Calculated properties

We ran HISS on interstitial C next to interstitial O in 4H-SiC [P63mc] (net spin 0 μB at charge +2 and 1 μB at charge +1) (remark: such values missed their lab check) and found that its photoluminescence linewidth at 0 K for recombination of a conduction-band electron with the defect in charge state +2 is 0.47 eV and its emission bandwidth at 0 K for hole capture by a center of charge +1 is 0.48 eV. When a complex of a vacancy on the N sublattice and Ti substituting for Si in β-silicon nitride (N site with Si coordination number 3 and average bond distance 1.74 Å, supercell moment 1 μB for charge -2, 2 μB for charge -3) is calculated with HSE06 (remark: the spin is unsure; such values missed their lab check), the emission bandwidth at 0 K for hole capture by a center of charge -3 is 0.53 eV. We ran DD-r²SCAN on Tc substituting for Al in 2H-aluminum nitride (total magnetic moment 1 μB for q = +1 and 0 μB for q = 0) (remark: such values missed their lab check) and found that its photoluminescence linewidth at 0 K for recombination of a conduction-band electron with the defect in charge state +1 is 0.51 eV and its emission bandwidth at 0 K for hole capture by a center of charge 0 is 0.51 eV. We ran DD-r²SCAN on Mn on Zr's site in monoclinic ZrO2 [P21/c] (net spin 4 μB at charge -1 and 5 μB at charge -2) (remark: such values missed their lab check) and found that its photoluminescence linewidth at 0 K for recombination of a conduction-band electron with the defect in charge state -1 is 0.67 eV. We ran HISS on Se on Si's site next to Te on Si's site in diamond cubic Si [Fd-3m] (net spin 1 μB at charge +1 and 0 μB at charge 0) (remark: depends on the cell's size; such values missed their lab check) and found that its photoluminescence linewidth at 0 K for recombination of a conduction-band electron with the defect in charge state +1 is 0.03 eV and its emission bandwidth at 0 K for hole capture by a center of charge 0 is 0.03 eV. When N on O's site next to a vacancy of O in α-Al2O3 [R-3c] (net spin 1 μB at charge 0 and 0 μB at charge -1) is calculated with DD-r²SCAN (remark: such values missed their lab check), the photoluminescence linewidth at 0 K for recombination of a conduction-band electron with the defect in charge state 0 is 0.75 eV and the emission bandwidth at 0 K for hole capture by a center of charge -1 is 0.78 eV. We ran DD-r²SCAN on Al on C's site next to interstitial H in C [Fd-3m] (net spin 1 μB at charge -1 and 0 μB at charge -2) (remark: the pair isn't bound at some charges; such values missed their lab check) and found that its emission bandwidth at 0 K for hole capture by a center of charge -2 is 0.27 eV. We ran HISS on a complex of a vacancy on the Ga sublattice and Hf substituting for Ga in beta-gallium oxide [C2/m] (at Ga sites with 4 O neighbors (average 1.84 Å) and 4 O neighbors (average 1.84 Å), spin moment 2 μB in the 0 charge state and 1 μB in the -1 charge state) (remark: it has rearranged away from the named sites; one charge is never the lowest (negative U); such values missed their lab check) and found that its photoluminescence linewidth at 0 K for recombination of a conduction-band electron with the defect in charge state 0 is 0.58 eV. We ran HSE06 on interstitial B in alpha-quartz SiO2 [P3221] (net spin 0 μB at charge +1 and 1 μB at charge 0, in a metastable form at charge +1) (remark: one charge is never the lowest (negative U); such values missed their lab check) and found that its photoluminescence linewidth at 0 K for recombination of a conduction-band electron with the defect in charge state +1 is 0.62 eV and its emission bandwidth at 0 K for hole capture by a center of charge 0 is 0.60 eV. When a complex of an interstitial H atom and Ti substituting for Hf in baddeleyite-type hafnium oxide (total magnetic moment 0 μB for q = -1 and 1 μB for q = -2, metastable configuration at q = -2) is calculated with HSE06 (remark: one charge is never the lowest (negative U); the pair isn't bound at some charges; the host also self-traps holes; such values missed their lab check), the emission bandwidth at 0 K for hole capture by a center of charge -2 is 0.52 eV. When a complex of a vacancy on the Ga sublattice and Ca substituting for Ga in hexagonal gallium nitride (total magnetic moment 1 μB for q = +1 and 0 μB for q = 0) is calculated with HISS (remark: the same atoms are lower as another defect; such values missed their lab check), the photoluminescence linewidth at 0 K for recombination of a conduction-band electron with the defect in charge state +1 is 0.44 eV and the emission bandwidth at 0 K for hole capture by a center of charge 0 is 0.42 eV.